Calculated properties

rhombohedral Y₃Co₇Zn₂ (R-3m, rhombohedral) was studied in DFT (r2SCAN), where its DOS at the Fermi level equals 0.49 per eV per atom.
Within DFT (r2SCAN), Cs5Rb2Au5 (C2/m) is found to have a DOS at the Fermi level of 0.63 per eV per atom.
tetragonal ScZr₈ (I4/mmm, tetragonal) was studied in DFT (r2SCAN), where its DOS at the Fermi level equals 1.49 per eV per atom.
rhombohedral Mn₂Sb₃ (R-3c, rhombohedral) was studied in DFT (r2SCAN), where its DOS at the Fermi level equals 0.42 per eV per atom.
tetragonal HfFe₂Al₅ (I4/mmm, tetragonal) was studied in DFT (r2SCAN), where its DOS at the Fermi level equals 0.48 per eV per atom.
hexagonal GdZnGe (P6₃/mmc, hexagonal) was studied in DFT (r2SCAN), where its DOS at the Fermi level equals 0.18 per eV per atom.
rhombohedral NiPt₃Al₄ (R3, rhombohedral) was studied in DFT (r2SCAN), where its DOS at the Fermi level equals 0.17 per eV per atom.
triclinic Sr₈NiRh₂ (P-1, triclinic) was studied in DFT (r2SCAN), where its DOS at the Fermi level equals 0.58 per eV per atom.
triclinic Ag₂Au₅Ge₂ (P-1, triclinic) was studied in DFT (r2SCAN), where its DOS at the Fermi level equals 0.21 per eV per atom.
Within DFT (r2SCAN), tetragonal Sc₅Ir₄Sn (P4/mmm, tetragonal) is found to have a DOS at the Fermi level of 0.24 per eV per atom.
tetragonal MgZr₂Au₃ (P4/mmm, tetragonal) was studied in DFT (r2SCAN), where its DOS at the Fermi level equals 0.55 per eV per atom.
Within DFT (r2SCAN), trigonal Ac₃Al₄Si₆ (P-3m1, trigonal) is found to have a DOS at the Fermi level of 0.32 per eV per atom.